Formula  Symmetry  Method  Cell volume per atom [Å³/atom]
BeNa3F5  P-43m  r2SCAN  12